First-principles data

| crystal | system | theory | remark | result |
|---|---|---|---|---|
| wurtzite AlN with B on 12.5% of the cation sites and Gd on 12.5% of the cation sites | stress-free, one quasi-random Al36B6Gd6N48 cell | hybrid DFT (HSE06) | not checked against measurements | cell length a 3.170 Å; lattice parameter c 5.010 Å |
| greenockite (CdS) | Fe_Cd center | DD-RSH-CAM | this method missed its lab check | highest stable charge q 1 e; lowest charge state that is stable 0.00 e |
| dual cation-doped m-Hf0.5Zr0.5O2 (P21/c) with Y on 3.12% and Gd on 3.12% of cation sites and charge-compensating vacancies on 1.56% of O sites | unstressed, disorder represented by a single Hf15Zr15YGdO63 quasirandom cell | r2SCAN+rVV10 | - | mass density 7.818 g cm⁻³; effective infrared-active mode frequency 344 1/cm |
| bare (10-10) surface of AlN | etch step F2(g) → F (on 1 Al) + F (on 1 N) (F2 breaking its F-F bond), simulation box with 0.93 nm² in-plane area | RPBE//r2SCAN+rVV10 | not checked against measurements | reaction energy ΔEr (product relative to isolated reactants) -5.51 eV |
| substitutional Cl at the O site in a-InGaZnO with In:Ga:Zn = 5:1:6 | on a threefold-coordinated O site with Zn (1.90, 1.93 Å) and In (2.09 Å) neighbors in the pristine host | hybrid DFT (HSE06) | a learned potential made the glass; not checked against measurements; one site in one model; the ion has left its site, so it's more like an interstitial near a neutral vacancy; includes a lasting rearrangement of the glass | Ec − ε(+1/−1) -1.17 eV |
| free-standing ZrO2 slab (parent phase: cubic Fm-3m, orientation: (111), cation layers: 5) | 45 Å² surface cell, 2 H2O added to each of the top and bottom faces | r2SCAN+rVV10 | not checked against measurements; the film left that phase as it relaxed, and what it became depends on the search | excess normal force per unit width per face along the 7.18 Å cell edge (positive in tension) 1.91 N/m; surface excess stress per side of the slab, at right angles to the 7.18 Å cell axis (negative if compressive) 3.01 N/m; absolute off-diagonal in-plane component of the excess stress tensor per face, with one axis along the 7.18 Å cell edge 0.70 N/m |
| gaseous Ru(dmbd)(CO)⁻ | doublet, anion of: carbonyl(2,3-dimethylbutadiene)ruthenium | ωB97X-D3(BJ) | - | zero-point energy EZP 4.073 eV |
| interstitial fluorine in amorphous indium gallium zinc oxide (In:Ga:Zn = 2:1:2) | charge: -1, species: fluoride, F neighbors: Zn 2.18 Å, In 2.30 Å, In 2.45 Å | DFT (r2SCAN) | a learned potential made the glass | highest harmonic LVM wavenumber of the defect in a rigid host 288 1/cm; QTAIM charge of that F atom -0.82 e |